Computed values

PBEsol on HSE06 geometries predicts that the point defect S(O) in baddeleyite (ZrO2) (charge +3, spin 1/2, on the O site with 3 Zr at a mean 2.09 Å, about C1 symmetry, nucleus: Zr with 7 O at 2.02 to 2.38 Å, 3.46 Å from the atom with the most spin) (remark: this charge is never the stable one) has a ⁹¹Zr nuclear quadrupole coupling constant (NQCC) of 35.0 MHz and an atomic spin population (Voronoi partitioning) of 0.010 electrons. rev-vdW-DF2 with HSE06 band edges predicts that Ta on Zn's site in zinc-blende ZnS (space group F-43m) (with the pure elements as reservoirs) (remark: not checked against measurements) has a defect formation energy with E_F halfway between the VBM and CBM of 2.40 eV and a most stable charge state with the Fermi level at midgap of 1 e. r2SCAN+rVV10//rev-vdW-DF2 predicts that the reaction SiCl4* → SiCl3* + Cl* on Si-terminated tetragonal WSi2(112) precovered with 4.8 CH3 per nm² (1.24 nm² cell) (remark: the same calculation in rev-vdW-DF2 missed its lab check on clean surfaces' barriers; only an estimate, as no saddle converged; the clean surface's value is doubtful; it binds differently on the clean surface) has a TS energy shift, covered minus clean surface, gas-referenced of 1.50 eV. HSE06 on r2SCAN+rVV10 geometries predicts that (Li, Si) co-doped layered hexagonal GaN with 8.33% Li and 16.7% Si on the cation sites, layers held flat (stress-free, one quasi-random Ga36Si8Li4N48 cell) (remark: this method missed its lab check) has a calculated energy gap (counting any defect levels) of 2.26 eV. LAK on r2SCAN geometries gives an O atom (bonded to 3 Ga; 3.81 Å from the defect) at an O vacancy holding two H (charge 0; as two H on metals; the missing O was bonded to 2 In and 2 Ga; nearest metals Ga at 2.2 Å, Ga at 2.2 Å, In at 2.3 Å, In at 2.8 Å and In at 3.4 Å) in a-InGaO (In:Ga = 1:1) (remark: such values missed their lab check; a learned potential made the glass) a ¹⁷O quadrupole coupling constant (C_Q) of 4.53 MHz. r2SCAN+rVV10 gives a surface N atom (bonded to H and 3 Ga; level with the adsorbate-free surface's top heavy atom) beside the adsorbed product of the step NH3 → NH2* + H* (NH3 dissociates at a bond to H) on bare (10-10) face of GaN (coverage 1.01 per nm²) (remark: the product may have lower forms) a N-H bond distance of 1.02 Å, a shortest N–Ga bond length of 1.95 Å and a maximum N–Ga bond length of 1.96 Å. harmonic transition-state theory on rev-vdW-DF2 gives Al(CH3)2ClI* → Al(CH3)2I* + Cl* on Al/Cu-terminated θ-CuAl2(101) (remark: this method missed its lab check on barriers) a 200 °C forward rate constant, log10(k/s⁻¹) of 9.5, a 300 °C forward rate constant, log10(k/s⁻¹) of 10.0 and a 400 °C forward rate constant, log10(k/s⁻¹) of 10.3. r2SCAN meta-GGA predicts that the Ti(Hf)–N(i) pair in monoclinic HfO2 (net spin 0 μB at charge +1 and 1 μB at charge 0, in a metastable form at charge 0) (remark: one charge is never the lowest (negative U)) has a configuration coordinate displacement ΔQ for the +1/0 transition of 1.55 amu^½ Å and a maximum atomic displacement between charge states +1 and 0 of 0.11 Å. RPBE//rev-vdW-DF2 predicts that SiH3Cl* dissociation into SiH2Cl* and H* on the Si-terminated (112) surface of tetragonal MoSi2 with 6.5 preadsorbed Br atoms per nm² (1.24 nm² cell) (remark: the surface itself rearranges; the layer rearranges into a higher form than its reference, and a lower one may exist; the layer has a lower arrangement that the search missed; the barrier may be too high, as the path starts above the reactants' lowest state) has a reverse activation energy relative to the separately adsorbed products of 0.93 eV. r2SCAN meta-GGA gives an excess Y atom in non-crystalline La2O3 (charge +3, Fermi level at mid-gap, mean over cells' lowest sites) (remark: not checked against measurements; a learned potential made the glass; the glass settled further in some cells) an incorporation energy with respect to bulk Y of -6.71 eV and an insertion energy relative to an isolated Y atom of -10.82 eV. TASK on r2SCAN geometries gives α-phase Ga2O3 (space group R-3c) with 2.08% of the O atoms replaced by F (1.3×10²¹ cm⁻³) (periodic array of neutral dopants, at the undoped r2SCAN lattice, no spin-orbit coupling) (remark: not checked against measurements) an E_F relative to the CB edge of 1.202 eV. HSE06 on r2SCAN geometries predicts that an O atom (bonded to 3 Ga at 1.83 to 1.91 Å) (the 2nd highest in coupling of 5 such) in a-Ga2O3 (defect-free, quenched sample 5) (remark: such values missed their lab check; a learned potential made the glass) has a ¹⁷O quadrupole coupling constant (C_Q) of 6.42 MHz.